Simulation summary

MgZn2O3 (space group I-4m2, No. 119), biaxially strained by -2.4% in the (001) plane
functional: revPBE
energy relative to the unstrained cell: 4.966 meV/atom
mean in-plane stress, positive in tension: -2.625 GPa

SrTi2SnO6 (space group Fm-3m, No. 225)
functional: PBEsol
density: 5.600 g/cm³
mean distance to the nearest neighbour: 2.108 Å
lattice constant a: 7.787 Å
mean distance from the Sr site to its 12 nearest neighbours: 2.753 Å

Hf4CNS2 (space group P-31m)
functional: PBE
remark: doubtful
density of states within about 0.4 eV of the Fermi level: 0.325 states/eV per atom

ordered Sn2.25Si0.75O4 (space group C222, No. 21)
functional: r²SCAN
energy of formation: -1.8 eV/atom